{"compound": "In4AsP3", "space_group": "P-43m", "method": "r2SCAN+rVV10", "ρ_calc [g/cc]": 4.98, "decomposition energy (negative if stable) [meV per atom]": 4, "cohesive energy per atom [eV/atom]": 3.38}
{"compound": "CrB-type WB", "system": "(130) surface", "method": "DFT (PBEsol)", "workfunction [eV]": 4.9}
{"compound": "Zn8Te2Se5S", "space_group": "P3m1", "method": "r2SCAN meta-GGA", "E_form [eV/atom]": -0.8}
{"compound": "CoVO4", "space_group": "Cmcm", "system": "element: O", "method": "r2SCAN+U", "E_f(V_O) at the surface [eV]": 0.33}
{"compound": "CaSnTeO6", "space_group": "P312", "method": "r2SCAN meta-GGA", "volume [Å³/atom]": 13}
{"compound": "LiMgBeInTe4", "space_group": "I-4", "method": "HSE06 hybrid DFT", "calculated band gap [eV]": 2.5}
{"compound": "NiO", "space_group": "I4/m", "experimental value": "NiO (bunsenite, Fm-3m): density = 6.7 g/cm³ (synthetic)", "method": "r2SCAN+U", "ρ_calc [g/cc]": 4.62, "decomposition energy (negative if stable) [meV per atom]": 342}
{"compound": "LaSe2", "space_group": "P21/c", "system": "(100) surface", "method": "r2SCAN+rVV10", "surface energy σ [J/m2]": 0.7}